Computed values

clean (110) surface of molybdenum, surface Mo atom (bonded to H and 10 Mo, and to C of the adsorbate; level with the adsorbate-free surface's top heavy atom; one of 2 alike) beside the adsorbed product of the step C5H5* → C5H4* + H* (earlier: Cp is adsorbed alone), at a coverage of 0.89/nm² by PBEsol ΔSCF on r2SCAN+rVV10 geometries (remark: its lab check passed, but had no case like this; the product may have lower forms) → core-level Mo 3d5/2 binding energy (from the Fermi level, calibrated to one measured line) 227.60 eV, core-level Mo 3d5/2 binding-energy shift (relative to the substrate's own line) -0.30 eV